Sr2CaAlO4F (space group Fmmm) | DFT (r2SCAN) | bulk modulus 106 GPa
Li4In11Sb (space group I4/mmm) | r²SCAN+rVV10 | bulk modulus 43 GPa
Pb4MgSe5 (space group I4/m) | r²SCAN+rVV10 | bulk modulus 53 GPa
PbBrCl (space group Pnma) | DFT (r2SCAN) | bulk modulus 27 GPa
CsY2Ag3Te5 (space group Cmcm) | DFT (r2SCAN) | bulk modulus 35 GPa
GaSn3Sb4 (space group Pm-3m) | DFT (r2SCAN) | bulk modulus 58 GPa
CuBe4O4F (space group P3m1) | r²SCAN+U | bulk modulus 191 GPa
AlTa3O6 (space group P6322) | DFT (r2SCAN) | bulk modulus 192 GPa